We ran MACE-MPA-0 (machine-learned potential) on HfZrNiCo in #216 and found that its Voigt–Reuss–Hill shear modulus is 36.02 GPa, its Hill Young's modulus EH is 99.40 GPa, its C11 is 190.3 GPa, its C12 is 111.7 GPa, its C44 is 33.98 GPa and its Poisson's ratio (Hill) is 0.380.
When Hf2CN in P4/nmm is calculated with HSE06 (remark: doubtful: it includes the strain energy of another functional's geometry), the total-energy difference E − E(ordered Pmm2) is 12.88 meV per atom.
When Au₂CuSb in #123 is calculated with r2SCAN, the atomic volume is 18.3 Å³ per atom.
When Hf₂Mn₃Ga in #166 (at 10 GPa) is calculated with PET-OMat-S (machine-learned potential), the atomic volume is 13.8 Å³ per atom.
We ran PBEsol on NiCo₂Si₂ in #51 and found that its near-Fermi-level density of states (DOS, window half-width ≈ 0.2 eV) is 0.616 states/eV per atom.
We ran PBEsol on Re₃Fe₇Ni₂Pd₂ in #99 and found that its density is 12.44 g/cm3, its average nearest-neighbor distance is 2.543 Å, its a-axis lattice constant is 2.608 Å, its lattice parameter c is 25.12 Å and its average nearest-neighbor distance at the 12-coordinate Re site is 2.597 Å.
When Mg₃PdAu₅Zn₃ in #44 (+1% uniaxial strain along [100]) is calculated with HSE06, the calculated electronic band gap is 0.00 eV.
We ran PBEsol on TaV₂MoO₆ in #146 (+1.6% biaxial strain in the (0001) plane) and found that its calculated electronic band gap is 0.00 eV.
When Mg8SeTe7 in Pmm2 (+4.5% uniaxial strain along [010]) is calculated with PBEsol, the reciprocal of the direction-averaged inverse hole effective mass is 0.418 mₑ, the E(ε) − E(0) is 6.272 meV per atom and the σ (uniaxial, tension positive) is 1.355 GPa.
When NbCu₇ in #225 is calculated with LDA, the total magnetic moment per atom is 0.00 μ_B/atom.
We ran LDA on CABB double perovskite (+2.4% biaxial strain in the (001) plane) and found that its atomic volume is 34.8 Å³ per atom.
When Cs2CaCd2S4 in C2/m is calculated with r2SCAN+SOC, the ΔEf is -1.41 eV atom⁻¹.